1. adsorbate-free GaP(110), etch step (*P)2(*PH)GaF → the surface without it + GaF(g) (GaF leaving; once the site has reacted with 1 HF), 1.25 nm² cell: r2SCAN+rVV10 (remark: a structure isn't fully relaxed; it's only for a move to another site; its electronic state is in doubt; the saddle may be that of another motion) Bader charge of the reacting Ga atom at the transition state 0.99 e
2. otherwise bare GaSb(110), reaction Cl* + H* → HCl(g) (recombinative desorption) at two top atoms that face each other across a trough (Ga-Cl and Sb-H), 1.58 nm² cell: r2SCAN+rVV10 Bader charge of the reacting Ga atom at the transition state 0.51 e, Bader charge of the reacting Sb atom at the transition state -0.31 e, Bader charge of the reacting H atom at the transition state 0.18 e, Bader charge of the reacting Cl atom at the transition state -0.51 e
3. hydroxyl-terminated β-Ga$_2$O$_3$(010), 5.8 terminal OH and 5.8 bridging OH per nm², reaction O-InCl2* + H2O → O-InCl(OH)* + HCl (co-reactant's ligand exchange; following O-H* + InCl3 → O-InCl2* + HCl; the grafted In is bonded to one O and two OH of the surface), 1.37 nm² cell: r2SCAN+rVV10 Bader charge of the reacting Ga atom at the transition state 2.05 e, Bader charge of the reacting In atom at the transition state 1.94 e, Bader charge of the reacting Cl atom at the transition state -0.51 e, Bader charge of the reacting O atom at the transition state -1.22 e, Bader charge of the reacting H atom at the transition state 0.44 e
4. otherwise bare GaN(10$\bar{1}$0), reaction Al(CH3)2* + H* → AlCH3* + CH4(g) (elimination from an adsorbed fragment; the group's CH3 leaves with the other site's H) at two bonded surface atoms (Ga-H and N-Al(CH3)2), 1.32 nm² cell: r2SCAN+rVV10 (remark: the surface rearranged as it relaxed) Bader charge of the reacting Ga atom at the transition state 0.83 e, Bader charge of the reacting H atom at the transition state 0.05 e, Bader charge of the reacting Al atom at the transition state 2.45 e, Bader charge of the reacting C atom at the transition state -0.51 e